Calculated properties

HSE predicts that a molybdenum dopant on an aluminum site in Rh2O3(II)-type Al2O3 (doped with 12.5% molybdenum) has an a of 7.117 Å, a unit-cell edge length b of 4.872 Å, a cell length c of 5.006 Å, a mean dopant–neighbour distance over the 6 closest atoms of 2.088 Å and a ΔV_atom/V_atom of 4.891 %. GGA-PBEsol predicts that a neutral Zr vacancy in Zr2Ti3C5 (R-3m) (40-atom cell) has a density of states N(E) averaged over approximately EF ± 0.4 eV of 0.279 states/eV per atom. PBEsol+SOC gives U2Co3Si (P63/mmc) a calculated bandgap of 0.00 eV. GGA-PBEsol predicts that a hafnium dopant on a vanadium site in Cr3Si-type V3Pt (doped with 4.17% hafnium) has a density of states N(E) averaged over approximately EF ± 0.4 eV of 1.198 states/eV per atom. HSE gives a neutral copper-on-calcium antisite defect (16-fold site) in Ca3Pt7Cu2 (C2/m) (supercell size: 36 atoms, reference: pure elements) (remark: doubtful: it includes the strain energy of another functional's geometry) an energy of formation of 2.90 eV. SevenNet-0 (machine-learned potential) predicts that In2Al3P2As3 (Imm2) has a ΔEf of -0.41 eV atom⁻¹. PET-OMat-S (machine-learned potential) predicts that Pd8Al7Ga (Fd-3m) (dopants far apart) has an energy change ΔE on forming the pair from isolated defects of 0.019 eV. HISS+SOC predicts that a (110)-oriented surface of IrRhIn2 (Fm-3m) (4.5-Å-thick slab) (remark: doubtful) has a density of states N(E) averaged over approximately EF ± 0.2 eV of 0.509 states/eV per atom.